| Compound | Space group | System | Functional | Remark | Result |
|---|---|---|---|---|---|
| C2H4 adsorbed on Si-terminated NbSi2(10-12) | - | - | optB88-vdW//rev-vdW-DF2 | the same calculation in rev-vdW-DF2 missed its lab check | surface binding energy of the adsorbate, E_b (negative if bound) -1.10 eV; ΔE_form (ref. CH4(g) and H2(g)) 1.21 eV |
| 4H-carborundum | - | germanium-for-carbon substitution (Ge_C), 4H polytype, hexagonal (h) C site, neutral, 1e20 defects/cm³ | HSE06 (partly with r2SCAN force constants) + T-matrix and Boltzmann transport | the same calculation in r2SCAN missed its lab check | average phonon-defect scattering rate at 2 THz due to force-constant changes only 0.077 ns⁻¹; average phonon-defect scattering rate at 3 THz due to force-constant changes only 0.40 ns⁻¹; average phonon-defect scattering rate at 4 THz due to force-constant changes only 1.4 ns⁻¹; average phonon-defect scattering rate at 6 THz due to force-constant changes only 10 ns⁻¹; average phonon-defect scattering rate at 8 THz due to force-constant changes only 120 ns⁻¹; average phonon-defect scattering rate at 12 THz due to force-constant changes only 74 ns⁻¹ |
| (101) surface of α-cristobalite SiO2 at a coverage of 4.9 NH2 nm⁻² | - | (dimethylamino)trimethylsilane adsorbed, 1.63 nm² cell, gas at 10 Pa | transition-state theory on optB88-vdW//r2SCAN+rVV10 | not checked against measurements; the slab has a lower form; the surface is metastable, as it has a lower form | log10(θ) at adsorption-desorption equilibrium for the intact molecule, 250 °C, reactions ignored -6.0 |
| HfH⁺ formation from gas-phase Hf(O)H (e⁻ + Hf(O)H → HfH⁺ + O + 2e⁻) | - | - | r2SCAN-D4//ωB97X-D3(BJ) | not checked against measurements | thermodynamic energy threshold E_thr at 0 K 14.87 eV |
| a-InGaZnO (In:Ga:Zn = 1:4:1) | - | O atom (bonded to 2 In and 2 Ga; 3.34 Å from the defect) at interstitial H (charge +1; as a hydroxyl; nearest metals Ga at 2.5 Å, Ga at 2.5 Å, Ga at 2.7 Å, Ga at 2.7 Å and Ga at 2.8 Å) | LAK on r2SCAN geometries | such values missed their lab check; a learned potential made the glass; the sign means little, as η is near 1 | C_Q(¹⁷O) 1.88 MHz |
| a-InGaZnO (In:Ga:Zn = 3:2:1) | - | O atom (neighbours Ga at 1.82 Å (which has 4 O), In at 2.04 Å (4 O), In at 2.18 Å (5 O); 2.54 Å from the defect) at an O vacancy holding one H (charge +1; as H on metal; the missing O was bonded to 3 In and 1 Ga; nearest metals In at 1.9 Å, In at 2.2 Å, In at 2.6 Å, Ga at 2.7 Å and In at 3.8 Å) | r2SCAN ΔSCF | not checked against measurements; a learned potential made the glass; without the cell's charged background, about 0.2 eV higher per unit of positive charge | O 1s chemical shift in binding energy, referenced to the average of all O sites in the defect-free film 0.51 eV |
| low-density amorphous InGaZnO4 (5.24 g/cm³) | - | O atom (bonded to 1 In, 1 Ga and 1 Zn; 2.89 Å from the defect) at interstitial H (charge -1; as H on metal; nearest metals Zn at 1.6 Å, Zn at 1.7 Å, Ga at 3.0 Å, In at 3.1 Å and Zn at 3.1 Å) | DFT (r2SCAN) | such values missed their lab check; a learned potential made the glass; usually not the lowest form at this charge; includes a lasting rearrangement of the glass | C_Q(¹⁷O) 4.99 MHz; EFG tensor asymmetry 0.60 |
| OH-terminated α-Al2O3(0001) with 15.3 bridging OH nm⁻² | - | cell's unreacted O-H bonds (17, held in place) around the step O-H* + SiMe2(NMe2)2 → O-SiMe2(NMe2)* + HNMe2, 1.4 nm² cell | PBEsol Born charges | not checked against measurements; rough, from few k-points | total infrared stretching intensity before the reaction step, polarised perpendicular to the surface 97 km/mol |
| rhombohedral LiTaO3 (lithium metatantalate) | R3c, No. 161 | LiNbO3-type structure, in tension along [2-1-13], other stresses relaxed | DFT-PBEsol | - | true tensile stress σ at ε = 1% 2.24 GPa; true tensile stress σ at ε = 2.5% 5.44 GPa; true tensile stress σ at ε = 5% 9.99 GPa; true tensile stress σ at ε = 7.5% 12.7 GPa; true tensile stress σ at ε = 8.8% 13.2 GPa; true tensile stress σ at ε = 10% 12.7 GPa |
| diamond cubic Si | Fd-3m | Pd on Si's site, charge +1, spin 1/2, about C3v symmetry | hybrid DFT (HSE06) | - | N↑ − N↓ summed over all Pd atoms 0.18 electrons; N↑ − N↓ summed over all Si atoms 0.82 electrons |
| orthorhombic ZrSi2 (zirconium disilicide) | Cmcm, No. 63 | jump of one matrix silicon atom into an adjacent vacant silicon site, 2.39 Å jump with fractional vector 0, -0.1, -0.5, from the 4c Si site whose nearest neighbor is Si at 2.39 Å to an equivalent one | DFT (r2SCAN) | not checked against measurements | activation barrier for the jump 0.36 eV |
| atomic O adsorbed on bare C54-TiSi2(001) | - | coverage 0.64 per nm² | r2SCAN+rVV10 | the thin slab distorts; the surface is metastable, as it has a lower form | total Bader charge summed over the adsorbate atoms, net of nuclear charge -1.47 e; change in surface work function due to the adsorbate 0.17 eV; absolute net spin population of the adsorbate from Hirshfeld analysis 0.00 μ_B |
| AgBi6S9 | C2/m | r2SCAN structure, axes b < a < c | HSE06 + Boltzmann transport with a constant relaxation time | the same calculation in r2SCAN missed its lab check on Hall coefficients for a constant mean free path; without dispersion, so weakly bound layers or chains may lie too far apart; a component's sign depends on the scattering that is assumed; so anisotropic that a polycrystal's value can lie far from the mean; numerically unsure, as it hardly conducts in one direction | directionally averaged low-field Hall coefficient R_0 at T = 295 K -32.9 ×10⁻¹⁰ m³/C |
| perovskite SrTiO3 with 4 Ba for Sr in 8 formula units | - | one quasi-random cell, (001) film at +1% biaxial strain, space group Ama2 | HSE06 on r2SCAN+rVV10 geometries | not checked against measurements; for one orientation of the dopants | calculated energy band gap 3.61 eV |
| cubic AlP (aluminum monophosphide) | F-43m, No. 216 | Fe substituting for Al at an intrinsic stacking fault (ISF) on (111), charge 0 | DFT (r2SCAN) | not checked against measurements | E_seg at the site nearest the fault plane, negative for binding 0.004 eV; ΔE_seg (most favorable site near the fault, negative = segregation favored) -0.010 eV; change in fault energy per 1% of sites, estimated for a dilute random solid solution 0.1 mJ/m² |
| Ir adatom on free-standing single-layer 1T-PtSe2 with a V_Pt monovacancy | - | - | rev-vdW-DF2 on r2SCAN+rVV10 geometries | the same calculation in r2SCAN+rVV10 missed its lab check; a much deeper state that heals the lattice may be missing; a lower state that displaces an atom of the sheet isn't counted | binding energy at the most stable site, relative to the free atom (positive = bound) 7.39 eV; relative energy of the deepest site (zero: adatom on pristine sheet) -3.26 eV |
| self-trapped hole center in the peroxide configuration (q = +2) in amorphous In-Ga-Zn oxide (1:3:2 cation ratio) | - | on atoms within a few Å of an O site at the top of the valence band, originally bonded to Zn at 1.89 Å, Zn at 1.98 Å, In at 2.04 Å | HISS | a learned potential made the glass; not checked against measurements, and a related check on crystals missed; one site in one model | transition level ε(2+/0) measured down from the CBM 2.26 eV; transition level ε(2+/0) measured from the VBM 1.42 eV |
| conversion of RhCl(PF3)2* + SiCl3* to Rh(PF3)2* + SiCl4* on the Si-terminated (011) slab of RhSi in the MnP structure (unit cell with b < a < c) | - | - | r2SCAN+rVV10//rev-vdW-DF2 | this method puts whole depositions too far uphill | reaction energy relative to isolated adsorbed species, without coadsorbate interactions 0.83 eV |
| AlAs | F-43m | Lomer edge dislocation, Burgers vector 1/2⟨110⟩, line along ⟨110⟩, glide plane (001), core structure: 5/7 ring, dipole array with cores 20 Å apart | HSE06 on r2SCAN geometries | this method missed its lab check; the crystal between the cell's cores is strongly sheared | energy of the highest occupied state above the bulk valence band maximum, taken over both cores, for a bulk band gap of 2.09 eV 0.64 eV; lowest unoccupied level relative to the bulk VBM (over both cores, bulk band gap 2.09 eV) 1.84 eV |
| cubic TiN (titanium(III) nitride) | Fm-3m, No. 225 | in shear on (110) along [001], other stresses relaxed | RPBE | - | shear force per unit deformed area at 1.4% shear strain 2.29 GPa; shear force per unit deformed area at 3.5% shear strain 5.71 GPa; shear force per unit deformed area at 7% shear strain 11.3 GPa; shear force per unit deformed area at 10.5% shear strain 17.0 GPa; shear force per unit deformed area at 14% shear strain 22.8 GPa; shear force per unit deformed area at 17.5% shear strain 28.7 GPa |
| the reaction Ru(PhEt)(chd)* → Ru(chd)* + PhEt* on Ru(0001) precovered with 0.6 PhEt per nm² | - | 1.59 nm² cell, PhEt: ethylbenzene, chd: 1,3-cyclohexadiene | r2SCAN+rVV10//rev-vdW-DF2 | the same calculation in rev-vdW-DF2 missed its lab check on clean surfaces' barriers; the clean surface's value is doubtful; DFT didn't follow the whole path | ΔE_a,app (covered − clean), with gas-phase reference states -0.11 eV |
| cyclo[CH2CH2CHCHCH] adsorbed on Si-terminated Mo5Si3(110) | - | - | rev-vdW-DF2 | this method missed its lab check | ΔE_form (ref. CH4(g) and H2(g)) 4.13 eV |
| P substituting for Ni at the Σ11 (113)[1-10] symmetric tilt grain boundary in fluorite NiSi2 | - | one solute atom per 0.72 nm² | DFT-PBEsol | not checked against measurements | ΔE_seg for the lowest-energy segregation site, bulk NiSi2 substitutional reference (negative = attractive) -1.19 eV |
| the aqueous equilibrium [AuBr3(H2O)] + Br⁻ ⇌ [AuBr4]⁻ + H2O | - | - | ωB97M-V/SMD//B3LYP-D4 with 12 explicit outer waters | this method missed its lab check; the method's mean absolute error on like measurements is 1.8 log units | binding constant expressed as log10 K at 25 °C 6.7; Δ_rG° at 25 °C -38.0 kJ mol⁻¹ |